DFT results

compound, symmetry, system, theory, specific surface energy [J/m^2]
Li7Mo12S16, P1, (100) surface, r²SCAN, 0.51
Zr6RhTe2, P-62m, (11-21) surface, r²SCAN, 1.48
LiCuInGaTe4, I-4, (110) surface, r²SCAN+rVV10, 0.46
CdSn2As2, I41/amd, (112) surface, r²SCAN+rVV10, 0.52
Cu2PdTe6, P-31m, (0001) surface, r²SCAN+rVV10, 0.42
rhombohedral Ra3Sb2O8, R-3m, (10-11) facet, r²SCAN, 0.61
tetragonal PrIrAl4Si2, P4/mmm, (100) facet, r²SCAN, 1.18
MoSn2, P6222, (20-21) surface, r²SCAN, 1.15